According to r2SCAN with semicore states, an O atom (bonded to 1 In, 1 Ga and 2 Zn at 1.93 to 2.11 Å) in amorphous InGaZnO₄ quenched at 270 K/ps (defect-free quenched configuration #1) (remark: such values missed their lab check; a learned potential made the glass) has a nuclear quadrupole coupling constant C_Q of ¹⁷O of -1.87 MHz.